When a Pb_{Zn} center in zinc-blende ZnS in F4̄3m is calculated with r2SCAN, the Bader charge of the Pb atom (defect charge +2) is 1.27 e, the Bader charge of the Pb atom (defect charge +1) is 1.11 e and the Bader charge of the Pb atom (defect charge 0) is 1.00 e.